Relaxed structures from a DFT study of a free-standing (101) film of 3 cation layers cut from non-polar orthorhombic (Pbcn) ZrO2; indexed on a 5.0 × 5.6 × 5.2 Å cell, bare

They can include metastable forms, forms that only their symmetry keeps from distorting, and reference structures, such as a clean host or a free molecule. Many lattices were held, and may come from another functional. Learned potentials proposed many of the starting structures, and made any amorphous part.

A film (12 O and 6 Zr atoms), relaxed in r2SCAN+rVV10:
18
Lattice="5.615 0 0 0 7.2216 0 0 0 18.8" pbc="T T F"
O 1.127 7.074 6.988
Zr 1.85 5.244 7.568
O 3.653 6.004 7.555
Zr 1.198 1.729 7.785
O 0.29 3.616 7.846
O 2.832 3.161 7.859
O 5.035 1.317 8.834
O 2.173 0.932 9.3
Zr 4.304 3.227 9.399
Zr 3.997 6.838 9.396
O 2.173 5.524 9.497
O 5.036 5.14 9.961
O 2.833 3.295 10.938
O 0.29 2.84 10.95
Zr 1.198 4.727 11.012
O 3.656 0.452 11.239
Zr 1.854 1.209 11.229
O 1.131 6.602 11.812
